Computed values

| Crystal | Space group | Functional | Result |
|---|---|---|---|
| C7Mo2Nb6 | P4332 | DFT (r2SCAN) | share of sunlight that a flat surface absorbs 35 %; plasmonic quality −ε1/ε2 at 633 nm 0.34; reflectance at 633 nm 61 %; transmittance of daylight through a film 10 nm thick 24 %; contrast of the reflectance between polarisations at 633 nm 0 points; ratio of the second-greatest to the greatest of the three principal plasma energies 1 |
| N3NbTh2 | Immm | r2SCAN+rVV10 | share of sunlight that a flat surface absorbs 54 %; plasmonic quality −ε1/ε2 at 1064 nm 0.14; reflectance at 1064 nm 55 %; transmittance of daylight through a film 10 nm thick 45 %; contrast of the reflectance between polarisations at 1064 nm 21 points |
| monoclinic Bi2Pd | - | r2SCAN+rVV10 | share of sunlight that a flat surface absorbs 32 %; plasmonic quality −ε1/ε2 at 800 nm 0.19 |
| In2Pd | Fm-3m | DFT (r2SCAN) | share of sunlight that a flat surface absorbs 22 %; plasmonic quality −ε1/ε2 at 800 nm 2.62; reflectance at 800 nm 87 %; transmittance of daylight through a film 10 nm thick 36 % |
| Ga2LiMg2 | P4/m | DFT (r2SCAN) | share of sunlight that a flat surface absorbs 21 %; plasmonic quality −ε1/ε2 at 250 nm 2.39; reflectance at 250 nm 77 %; transmittance of daylight through a film 10 nm thick 23 %; contrast of the reflectance between polarisations at 250 nm 2 points |
| Au3CaGe | P4/nmm | DFT (r2SCAN) | share of sunlight that a flat surface absorbs 35 %; plasmonic quality −ε1/ε2 at 250 nm 0.08; reflectance at 250 nm 35 %; transmittance of daylight through a film 10 nm thick 33 % |
| CaInNSr | Pmmn | r2SCAN+rVV10 | share of sunlight that a flat surface absorbs 53 %; plasmonic quality −ε1/ε2 at 1064 nm 0.17; reflectance at 1064 nm 50 %; transmittance of daylight through a film 10 nm thick 40 %; contrast of the reflectance between polarisations at 1064 nm 55 points; ratio of the second-greatest to the greatest of the three principal plasma energies 0.60 |
| ScNb2AlC2 | P63/mmc | DFT (r2SCAN) | share of sunlight that a flat surface absorbs 49 %; plasmonic quality −ε1/ε2 at 633 nm 0.00; reflectance at 633 nm 51 %; contrast of the reflectance between polarisations at 633 nm 2 points; ratio of the second-greatest to the greatest of the three principal plasma energies 1 |
| Nb3Pd8In7 | P4/mmm | DFT (r2SCAN) | share of sunlight that a flat surface absorbs 34 %; plasmonic quality −ε1/ε2 at 633 nm 0.42; reflectance at 633 nm 56 %; transmittance of daylight through a film 10 nm thick 34 %; contrast of the reflectance between polarisations at 633 nm 4 points; ratio of the second-greatest to the greatest of the three principal plasma energies 1 |
| SrCu | P63/mmc | DFT (r2SCAN) | share of sunlight that a flat surface absorbs 34 %; plasmonic quality −ε1/ε2 at 633 nm 1.46; reflectance at 633 nm 70 %; transmittance of daylight through a film 10 nm thick 56 % |
| thorium hexaboride (ThB6) | Pm-3m | DFT (r2SCAN) | share of sunlight that a flat surface absorbs 42 %; plasmonic quality −ε1/ε2 at 555 nm 0.00; reflectance at 555 nm 27 %; transmittance of daylight through a film 10 nm thick 59 %; contrast of the reflectance between polarisations at 555 nm 0 points; ratio of the second-greatest to the greatest of the three principal plasma energies 1 |
| KSc2Cu3P4 | P3m1 | r2SCAN+rVV10 | share of sunlight that a flat surface absorbs 56 %; plasmonic quality −ε1/ε2 at 1550 nm 0.39; reflectance at 1550 nm 67 %; contrast of the reflectance between polarisations at 1550 nm 25 points |
| Be2CuNi | Fm-3m | DFT (r2SCAN) | share of sunlight that a flat surface absorbs 23 %; plasmonic quality −ε1/ε2 at 800 nm 3.34; reflectance at 800 nm 89 %; transmittance of daylight through a film 10 nm thick 42 % |
| Li2AgBi | Fm-3m | DFT (r2SCAN) | share of sunlight that a flat surface absorbs 47 %; plasmonic quality −ε1/ε2 at 300 nm 0.96; reflectance at 300 nm 59 %; transmittance of daylight through a film 10 nm thick 11 %; contrast of the reflectance between polarisations at 300 nm 0 points; ratio of the second-greatest to the greatest of the three principal plasma energies 1 |
| In8Sr | I4/mmm | DFT (r2SCAN) | share of sunlight that a flat surface absorbs 18 %; plasmonic quality −ε1/ε2 at 633 nm 1.29; reflectance at 633 nm 83 %; transmittance of daylight through a film 10 nm thick 13 %; contrast of the reflectance between polarisations at 633 nm 5 points; ratio of the second-greatest to the greatest of the three principal plasma energies 0.81 |
| BaIn2Ni | Cmcm | DFT (r2SCAN) | share of sunlight that a flat surface absorbs 41 %; plasmonic quality −ε1/ε2 at 633 nm 0.48; reflectance at 633 nm 57 %; transmittance of daylight through a film 10 nm thick 37 %; contrast of the reflectance between polarisations at 633 nm 18 points; mean ε2 of the transitions between bands from 800 to 2500 nm 38.1 |
| YReC | P42/mmc | r2SCAN+rVV10 | share of sunlight that a flat surface absorbs 38 %; plasmonic quality −ε1/ε2 at 633 nm 0.64; reflectance at 633 nm 66 %; transmittance of daylight through a film 10 nm thick 30 %; contrast of the reflectance between polarisations at 633 nm 22 points; mean ε2 of the transitions between bands from 800 to 2500 nm 39.5 |
| GeNbSb | P4/nmm | DFT (r2SCAN) | share of sunlight that a flat surface absorbs 51 %; plasmonic quality −ε1/ε2 at 532 nm 0.00; reflectance at 532 nm 51 %; transmittance of daylight through a film 10 nm thick 18 %; contrast of the reflectance between polarisations at 532 nm 4 points |
| Al3MgPd4 | Im-3m | DFT (r2SCAN) | share of sunlight that a flat surface absorbs 24 %; plasmonic quality −ε1/ε2 at 633 nm 3.62; reflectance at 633 nm 85 %; transmittance of daylight through a film 10 nm thick 67 % |
| Bi4Ca2CuLi | P-4m2 | r2SCAN+rVV10 | share of sunlight that a flat surface absorbs 35 %; plasmonic quality −ε1/ε2 at 633 nm 1.35; reflectance at 633 nm 65 %; transmittance of daylight through a film 10 nm thick 65 %; contrast of the reflectance between polarisations at 633 nm 49 points |
| CaIn2Sn | P4/mmm | DFT (r2SCAN) | share of sunlight that a flat surface absorbs 19 %; plasmonic quality −ε1/ε2 at 532 nm 1.37; reflectance at 532 nm 77 %; transmittance of daylight through a film 10 nm thick 22 %; contrast of the reflectance between polarisations at 532 nm 5 points |
| NbRhSi | Pnma | DFT (r2SCAN) | share of sunlight that a flat surface absorbs 43 %; plasmonic quality −ε1/ε2 at 633 nm 0.00; reflectance at 633 nm 58 %; transmittance of daylight through a film 10 nm thick 18 %; contrast of the reflectance between polarisations at 633 nm 1 points; mean ε2 of the transitions between bands from 800 to 2500 nm 38.6 |
| AcCdSb | P63/mmc | DFT (r2SCAN) | share of sunlight that a flat surface absorbs 42 %; plasmonic quality −ε1/ε2 at 555 nm 0.37; reflectance at 555 nm 54 %; transmittance of daylight through a film 10 nm thick 38 %; contrast of the reflectance between polarisations at 555 nm 17 points |
| B2Co2Lu | I4/mmm | DFT (r2SCAN) | share of sunlight that a flat surface absorbs 46 %; plasmonic quality −ε1/ε2 at 633 nm 0.00; reflectance at 633 nm 49 %; transmittance of daylight through a film 10 nm thick 30 %; contrast of the reflectance between polarisations at 633 nm 4 points; ratio of the second-greatest to the greatest of the three principal plasma energies 0.78 |